Formula	Symmetry	Theory	Shear modulus G [GPa]	Young's modulus of elasticity [GPa]
rhombohedral CeYN₂	No. 166	r2SCAN	100	243